Computed values

When CuMg5O6 (space group C2) is calculated with r2SCAN+U, the calculated direct band gap is 1.83 eV. When orthorhombic VCu2KTe4 (space group Ama2, No. 40) is calculated with HSE06, the calculated direct band gap is 1.11 eV. When monoclinic Ti2ScNaO6 (space group C2/c, No. 15) is calculated with HSE06, the calculated direct band gap is 5.74 eV. We ran HSE06+D3 on trigonal InGe2Se (space group P3m1, No. 156) and found that its calculated direct band gap is 0.86 eV, its calculated band gap including spin-orbit coupling is 0.83 eV, its mass density is 5.59 g/cm3 and its E_compound − E_competing phases is 8 meV per atom.